Calculated properties

amorphous SiO2 with 4.1 F atoms/nm², O atom (bonded to O and Si of the surface) of adsorbed atomic O, at a coverage of 0.69/nm² | HSE06 ΔSCF on r2SCAN+rVV10 geometries (remark: its lab check passed, but had no case like this; one small patch, and a learned potential made the glass; the surface is metastable, as it has a lower form; a bond of the surface opens; less sure, as electrons probably drifted into a level that the hole pulls down) | core-level O 1s binding energy (from the vacuum level of the adsorbate-free surface, calibrated to one measured line): 539.85 eV | core-level O 1s binding-energy shift (relative to the substrate's own line): 1.04 eV
HfB2 (P6/mmm), bismuth diffusion via vacancies, on the Hf sublattice, in a pair with one Hf vacancy | r2SCAN meta-GGA (remark: not checked against measurements; an upper bound; activation energies built on it missed their lab check) | migration barrier (within the (001) plane): 5.83 eV | upper bound on the migration barrier (in all three dimensions): 8.96 eV | top of the highest hop in which the guest moves (above the lowest guest-vacancy pair): 1.15 eV
pristine monoclinic ZrO2(-111), F atom (bonded to Xe) of intact adsorbed XeF2, at a coverage of 0.75/nm² | r2SCAN+rVV10 (remark: at best metastable, as a reacted form is lower) | bond length F-Xe: 1.96 Å | height above the adsorbate-free surface's top heavy atom: 3.1 Å
Ti(CH2)(CH3) adsorbed on the (131) surface of C54-phase TiSi2 with mixed Si/Ti termination (lattice parameters a < b < c) | rev-vdW-DF2 | net Bader charge on the adsorbate: -0.02 e | work function change on adsorption (one adsorbate per 1.11 nm²): -0.25 eV | highest harmonic wavenumber of the adsorbate: 2974 cm-1